Calculated properties

r2SCAN on HSE06 geometries gives Al_Si-Al_Si in zircon (ZrSiO4) (charge -1, spin 1/2, about Cs symmetry, nucleus: Al with 4 O at 1.70 to 1.81 Å, part of the defect, 1.81 Å from the atom with the most spin) (remark: this charge is never the stable one; the sign means little, as η is near 1) an e²qQ/h of ²⁷Al of 11.6 MHz.
DFT-HSE06 gives Mg on Ti's site in rutile TiO2 (space group P42/mnm) (net spin 1 μB at charge -1 and 0 μB at charge -2) (remark: one charge is never the lowest (negative U); depends on the cell's size; the host also self-traps holes; from an extrapolated curve; such barriers missed their lab check, and real ones can be far lower) a classical hole-capture energy barrier from the crossing of the configuration-coordinate curves, initial charge -2 of 0.22 eV and a Marcus barrier for hole capture in charge state -2 of 0.21 eV.
r2SCAN+rVV10//rev-vdW-DF2 gives the reaction Ru(acac)2(CO)2* → Ru(CH3C(O)CC(CH3)O)(acac)(CO)2* + H* on Al-terminated RuAl(100) precovered with 4.3 C2H5 per nm² (1.61 nm² cell, acac: acetylacetonate) (remark: the same calculation in rev-vdW-DF2 missed its lab check on clean surfaces' barriers; any barrier to entering the layer is left out) an energy of the activated complex relative to the reactant in the gas phase of -1.33 eV.
DFT-HSE06 gives F_N-Mn_Ga in wurtzite GaN (space group P63mc, hexagonal) (charge +2, spin 2, about Cs symmetry, nucleus: Ga with 4 N at 1.94 to 1.98 Å, 3.14 Å from the atom with the most spin, mean of 2 alike) a ⁶⁹Ga quadrupolar coupling constant C_Q of 10.4 MHz, an asymmetry of the EFG tensor of 0.37, an integrated spin magnetization in the atom's Voronoi volume of 0.009 electrons, a net s-electron spin within the atom's projector augmented-wave sphere of 0.004 electrons and a p-orbital spin population in the atom's PAW sphere of 0.007 electrons.
LAK on r2SCAN geometries gives an O atom (bonded to 2 In and 2 Zn; 3.23 Å from the defect) at an O vacancy (charge 0; the missing O was bonded to 2 In and 2 Zn; nearest metals In at 1.5 Å, Zn at 1.8 Å, Zn at 2.2 Å, Ga at 3.0 Å and In at 3.1 Å) in In-Ga-Zn oxide (amorphous, 1:1:4 metal atomic ratio) (remark: such values missed their lab check; a learned potential made the glass) an oxygen-17 quadrupolar coupling C_Q of -1.97 MHz.
DFT-r2SCAN predicts that Mg_Zn-V_O in wurtzite ZnO (total magnetic moment 1 μB for q = +1 and 0 μB for q = 0) (remark: one charge is never the lowest (negative U); the pair isn't bound at some charges; this method missed its lab check) has an ε(+1/0) − E_v of 0.54 eV and an E_c − ε(+1/0) of 0.72 eV.
harmonic transition-state theory on rev-vdW-DF2 gives HCOOH* → HCO* + OH* on (CH3)3CN/Mo(110) ((CH3)3CN precoverage = 2.9 nm⁻²) (1.75 nm² surface supercell) (remark: this method missed its lab check on clean surfaces' barriers; any barrier to entering the layer is left out) a log10(reaction probability per collision from the gas) at 300 °C, site blocking by the layer ignored of 0.0.
HSE06 on r2SCAN+rVV10 geometries predicts that a freestanding (101)-oriented Hf0.5Zr0.5O2 thin film 8 cation layers thick, cut from the ferroelectric orthorhombic Pca2_1 phase (each surface takes up 1 O as peroxide per 37 Å² cell, polar direction c, Hf and Zr ordered in alternate layers) (remark: this method missed its lab check; it may have no barrier to the lower form; only metastable; the k-mesh can miss a band edge) has an IP (bulk VBM, P⁺ surface) of 6.97 eV and an ionisation energy from the bulk band edge (polarisation's negative face) of 9.33 eV.
rev-vdW-DF2//r2SCAN+rVV10 predicts that the reaction Mg-O-H* + ZnEt2 → Mg-O-ZnEt* + C2H6 (next cycle's ligand exchange; following O-H* + MgCp2 → O-Mg(C5H5)* + CpH and then O-Mg(C5H5)* + H2O → O-Mg(OH)* + CpH; the grafted Mg is bonded to two O and one OH of the surface) on α-cristobalite SiO2(101) with a single-silanol surface concentration of 4.9 × 10¹⁴ cm⁻² (1.63 nm² surface cell) (remark: not checked against measurements; other bonds change too; the starting surface has a lower form) has a reaction energy after byproduct desorption, relative to the separated reactants of -2.07 eV, an energy change on going from infinitely separated reactants to surface-bound products, before any desorb of -2.17 eV and an energy cost of releasing the product molecule from the surface into the gas phase of 0.10 eV.
DFT-PBEsol predicts that the band of the antisymmetric C-H stretch of CH3 bonded to Ge (2 modes per cell) at the reacting site before the step CH3* + H* → CH4(g) (at two bonded surface atoms (Ge-CH3 and Ge-H)) on otherwise H-covered Si(110) (1.3 nm² cell) (remark: not checked against measurements; rough, from few k-points) has a total in-plane IR intensity per cell (both components added) of 3.5 km/mol.
rev-vdW-DF2 predicts that I loss from SiH2I2* to give SiH2I* and I* on the Si-terminated (111) facet of CoSi2 already carrying 9.0 Cl adatoms per nm² (1.12 nm² surface supercell) (remark: not checked against measurements; the surface itself rearranges; the layer rearranges into a higher form than its reference, and a lower one may exist; may include a further rebuilding of the surface) has a ΔE of reaction with adsorbates at infinite separation of 1.55 eV.
transition-state theory on r2SCAN+rVV10 predicts that the etch step (*N)(*O)2SiF + H2O(g) → (*N)(*O)SiF(OH) + *OH (H2O breaking the Si-O back bond) on amorphous Si2N2O with NH2, OH and NH surface densities of 1.7, 3.4 and 3.4 nm⁻², respectively (reacting Si with initial Si–F 1.59 Å, Si–O 1.62 and 1.62 Å and Si–N 1.70 Å, 1.62 Å bond cleaved, 1.18 nm² supercell) (remark: this method missed its lab check on barriers; its edge-sharing tetrahedra may be unusually reactive; one patch of a glass that a learned potential made; one site of one small amorphous model; the surface is metastable, as it has a lower form) has a common logarithm of the rate in s⁻¹ per empty site for crossing the barrier from the gas at 1 Torr and 250 °C of -4.6, a common logarithm of the rate in s⁻¹ per empty site for crossing the barrier from the gas at 1 Torr and 600 °C of -1.8, a decadic logarithm of the barrier-crossing rate constant in s⁻¹ from the adsorbed state at 25 °C of -11.8, a decadic logarithm of the barrier-crossing rate constant in s⁻¹ from the adsorbed state at 250 °C of -1.3 and a decadic logarithm of the barrier-crossing rate constant in s⁻¹ from the adsorbed state at 600 °C of 4.3.
ωB97M-V/SMD//B3LYP-D4 with 12 explicit outer waters and a learned potential's vibrations gives the aqueous conversion of [Cu(C10H13N2O8)(H2O)]²⁻ (tetrahedral, singlet, ligand bound by 1 amine N and 2 carboxyl O, protonated at amine N) to [Cu(C10H13N2O8)]²⁻ (seesaw, singlet, ligand bound by 1 amine N and 3 carboxyl O, protonated at amine N) (balanced by liquid water; ligand, in any protonation state: ethylenediaminetetraacetate) (remark: not checked against measurements; unsure by about 10 kJ/mol) a change in standard Gibbs free energy at 25 °C of 15.0 kJ/mol.
DD-PBE0 gives hydrogen interstitial defect in amorphous In-Ga-Sn oxide of metal composition In:Ga:Sn = 1:1:1 (electron chemical potential at the CBM, 12 sampled sites that can bind excess electrons) (remark: a learned potential made the glass; not checked against measurements) a fraction of sites with thermodynamically stable charge state +1 of 92 % and a fraction of sites with thermodynamically stable charge state -1 of 8 %.
RPBE on rescaled r2SCAN geometries predicts that a freestanding 1.09 nm (001) film of HfSi2 (space group Cmcm, orthorhombic) (conduction along [100] at 300 K, 6 atomic planes thick) (remark: not checked against measurements) has a ballistic conductance per unit width for a Fermi level shift of -0.2 eV of 5.91 G₀/nm, a ballistic conductance per unit width for a Fermi level shift of -0.1 eV of 5.49 G₀/nm, a ballistic conductance per unit width for a Fermi level shift of +0.1 eV of 5.34 G₀/nm and a ballistic conductance per unit width for a Fermi level shift of +0.2 eV of 4.60 G₀/nm.
binary-encounter-Bethe (BEB) theory on G0W0 levels//ωB97X-D3(BJ) predicts that gaseous P(OH) (name: hydroxophosphorus) (remark: not checked against measurements) has a total electron impact ionisation cross-section at 10 eV of 0.205 Å², a total electron impact ionisation cross-section at 12 eV of 0.611 Å², a total electron impact ionisation cross-section at 15 eV of 1.27 Å², a total electron impact ionisation cross-section at 20 eV of 2.47 Å², a total electron impact ionisation cross-section at 30 eV of 4.15 Å² and a total electron impact ionisation cross-section at 50 eV of 5.42 Å².